First-principles data

rVV10 run on Pb2SnI6 (space group C2/m) finished: bulk modulus B0 = 17 GPa
MACE-MPA-0 (machine-learned potential) run on tetragonal ScPd₄ZnGa₂ (space group P4/mmm) (remark: doubtful: it relaxed to a cell whose proportions differ from the given one's by over 8%) finished: bulk modulus B0 = 130 GPa
hybrid DFT (HSE06) run on cubic CaSiF₆ (calcium fluosilicate) (space group Fm3̄m) finished: bulk modulus B0 = 67 GPa
DFT (PBEsol) run on InGaPBi (space group P3m1) finished: bulk modulus B0 = 52 GPa
DFT (PBEsol) run on Al3InP3Sb (space group Pmm2) finished: bulk modulus B0 = 72 GPa
DFT (r2SCAN) run on tetragonal hafnium(IV) oxide, external pressure of 5 GPa finished: bulk modulus B0 = 231 GPa [experiment: HfO2 (PbCl2 type, Pnma) at ambient pressure: bulk modulus 340 GPa]
DFT (PBEsol) run on trigonal InGa₄AlN₆ (space group P3m1) finished: bulk modulus B0 = 178 GPa
MACE-MPA-0 (machine-learned potential) run on trigonal Hf₆N₂O (space group P3̄1m) finished: bulk modulus B0 = 204 GPa
DFT (PBEsol) run on Fr2Rb6TeSe3 (space group Fmm2) finished: bulk modulus B0 = 14 GPa
PET-OMat-S (machine-learned potential) run on BaAu2As2 (space group P21/m) finished: bulk modulus B0 = 68 GPa
PET-OMat-S (machine-learned potential) run on Ta2MoWN4 (space group Amm2) finished: bulk modulus B0 = 350 GPa
DFT (PBEsol) run on cubic MnRhCoSi (space group F4̄3m) finished: bulk modulus B0 = 237 GPa